Simulation summary

Formula & Space group & Theory & Result & measured \\
\hline
BaBr2Cl2Cs2 & I4/mmm & r²SCAN & theoretical density 3.239 g/cm3; average nearest-neighbor distance 3.183 Å; a-axis length 5.928 Å; cell parameter along the c axis 18.50 Å; average distance from the Ba site to its 6 nearest neighbors 3.032 Å & - \\
C3GeSi3Sn3 & Cm & r²SCAN & theoretical density 5.370 g/cm3; average nearest-neighbor distance 2.088 Å; a-axis length 20.14 Å; length of lattice vector b 3.404 Å; cell parameter along the c axis 5.112 Å; ∠(a, c) of the conventional cell 104.3 degrees & - \\
MnO4W & Cmmm & GGA-PBEsol & theoretical density 7.864 g/cm3; average nearest-neighbor distance 1.942 Å; a-axis length 6.487 Å; length of lattice vector b 6.739 Å; cell parameter along the c axis 2.925 Å; average distance from the Mn site to its 6 nearest neighbors 2.001 Å & MnO4W (huebnerite, P2/c): density 7.228 g/cm³ (X-ray density) \\
AlIn3Pd2 & Pn-3m & r²SCAN & theoretical density 7.774 g/cm3; average nearest-neighbor distance 2.726 Å; a-axis length 6.296 Å; average distance from Al to its 4 nearest neighbors 2.726 Å; average distance from In to its 4 nearest neighbors 2.726 Å & - \\
Ba2GeS4 & P21/m & HSE & theoretical density 4.001 g/cm3; average nearest-neighbor distance 2.478 Å; a-axis length 6.844 Å; length of lattice vector b 6.839 Å; cell parameter along the c axis 8.893 Å; ∠(a, c) of the conventional cell 108.5 degrees & Ba2GeS4 (orthorhombic, Pnma): density 4.19 g/cm³ (calculated from X-ray cell) \\
In2AlSb3 & Cm & r²SCAN & theoretical density 5.188 g/cm3; average nearest-neighbor distance 2.740 Å; a-axis length 23.60 Å; length of lattice vector b 4.547 Å; cell parameter along the c axis 7.869 Å; ∠(a, c) of the conventional cell 109.4 degrees & - \\
CuNi5 & P4/mmm & r²SCAN & theoretical density 9.277 g/cm3; average nearest-neighbor distance 2.449 Å; a-axis length 2.467 Å; cell parameter along the c axis 10.50 Å; average distance from the Cu site to its 12 nearest neighbors 2.496 Å & - \\
HgS3SnTe2Zn3 & Cm & HSE & theoretical density 5.491 g/cm3; average nearest-neighbor distance 2.489 Å; a-axis length 13.17 Å; length of lattice vector b 4.190 Å; cell parameter along the c axis 10.81 Å; ∠(a, c) of the conventional cell 118.5 degrees & - \\
InZnGa6 & P4/mmm & r²SCAN & theoretical density 6.715 g/cm3; average nearest-neighbor distance 2.880 Å; a-axis length 4.073 Å; cell parameter along the c axis 8.925 Å; average distance from the In site to its 12 nearest neighbors 3.063 Å & - \\
CdCu2SSe3Sn & Cm & r²SCAN & theoretical density 5.500 g/cm3; average nearest-neighbor distance 2.396 Å; a-axis length 8.174 Å; length of lattice vector b 8.183 Å; cell parameter along the c axis 6.964 Å; ∠(a, c) of the conventional cell 125.6 degrees & - \\
AlBrHgS & P3m1 & HSE06+D3 & theoretical density 4.919 g/cm3; average nearest-neighbor distance 2.605 Å; a-axis length 3.656 Å; cell parameter along the c axis 9.900 Å; mean first-shell distance ⟨R⟩ for the Br site 2.225 Å & - \\
K2MgCdSb2 & P-4m2 & r²SCAN & theoretical density 3.968 g/cm3; average nearest-neighbor distance 3.165 Å; a-axis length 4.807 Å; cell parameter along the c axis 8.302 Å; average distance from the Sb site to its 4 nearest neighbors 2.948 Å & - \\
MoNNb & P31m & r²SCAN & theoretical density 8.743 g/cm3; average nearest-neighbor distance 2.093 Å; a-axis length 5.204 Å; cell parameter along the c axis 4.928 Å; average distance from the Mo site to its 3 nearest neighbors 2.090 Å & - \\
HfK2Li2Te4 & C222 & r²SCAN & theoretical density 4.147 g/cm3; average nearest-neighbor distance 2.975 Å; a-axis length 6.567 Å; length of lattice vector b 14.53 Å; cell parameter along the c axis 6.554 Å; average distance from the Hf site to its 4 nearest neighbors 2.715 Å & - \\
Bi2SSe & R3m & GGA-PBEsol & theoretical density 8.687 g/cm3; average nearest-neighbor distance 2.935 Å; a-axis length 3.792 Å; cell parameter along the c axis 24.36 Å; average distance from the Bi site to its 6 nearest neighbors 2.987 Å & - \\
Au2Pt3Rh3Zn4 & I4/mmm & r²SCAN & theoretical density 14.80 g/cm3; average nearest-neighbor distance 2.617 Å; a-axis length 4.206 Å; cell parameter along the c axis 19.65 Å; average distance from Pt to its 12 nearest neighbors 2.771 Å; average distance from Rh to its 12 nearest neighbors 2.771 Å & - \\
HfScZn4 & P4/mmm & r²SCAN & theoretical density 8.104 g/cm3; average nearest-neighbor distance 2.721 Å; a-axis length 3.009 Å; cell parameter along the c axis 10.98 Å; average distance from the Zn site to its 10 nearest neighbors 2.814 Å & - \\
CuSiV2 & P4/mmm & r²SCAN & theoretical density 6.471 g/cm3; average nearest-neighbor distance 2.511 Å; a-axis length 3.552 Å; cell parameter along the c axis 3.937 Å; average distance from the Si site to its 12 nearest neighbors 2.605 Å & - \\
Ba2GaPd & R3m & r²SCAN & theoretical density 4.777 g/cm3; average nearest-neighbor distance 3.002 Å; a-axis length 4.530 Å; cell parameter along the c axis 26.45 Å; average distance from the Pd site to its 3 nearest neighbors 2.616 Å & - \\
C2O4Si & C2/c & r2SCAN+rVV10 & theoretical density 2.151 g/cm3; average nearest-neighbor distance 1.331 Å; a-axis length 10.64 Å; length of lattice vector b 4.888 Å; cell parameter along the c axis 8.580 Å; ∠(a, c) of the conventional cell 126.5 degrees & - \\
CsK2P2RbZn & R3m & HSE & theoretical density 2.629 g/cm3; average nearest-neighbor distance 2.945 Å; a-axis length 5.772 Å; cell parameter along the c axis 27.84 Å; mean first-shell distance ⟨R⟩ for the P site 2.213 Å & - \\
ILi6O5Sb & F-43m & r²SCAN & theoretical density 3.661 g/cm3; average nearest-neighbor distance 2.029 Å; a-axis length 8.759 Å; average distance from the Sb site to its 4 nearest neighbors 1.875 Å & - \\
As3Au4Ba2Ca2P & Cm & r²SCAN & theoretical density 7.941 g/cm3; average nearest-neighbor distance 2.794 Å; a-axis length 18.68 Å; length of lattice vector b 4.454 Å; cell parameter along the c axis 7.721 Å; ∠(a, c) of the conventional cell 114.4 degrees & - \\
Ba3Cl3P & Pm-3m & r²SCAN & theoretical density 3.491 g/cm3; average nearest-neighbor distance 3.197 Å; a-axis length 6.393 Å; average distance from the Ba site to its 6 nearest neighbors 3.197 Å & - \\